First-principles data

AgBiSCl2 (No. 63), Sn atom occupying a Bi lattice site; HSE; (0/1-) CTL above the VBM 0.00 eV; (0/1-) CTL below the CBM 1.96 eV